Simulation summary

According to PBEsol on rescaled r2SCAN geometries (VASP), substitutional Zr on the Si site at the (4,1) stacking fault on the (0001) plane in SiC (No. 186) (polytype: 4H, Zhdanov order: towards the Si face, charge: 0, reference: same defect at the cubic site in bulk) (remark: not checked against measurements) has a site energy (0.3 Å from the fault's middle towards the cation face, in cubic stacking) of 0.180 eV, a site energy (2.2 Å from the fault's middle towards the anion face, in cubic stacking) of 0.190 eV and a site energy (4.7 Å from the fault's middle towards the anion face, in cubic stacking) of 0.010 eV.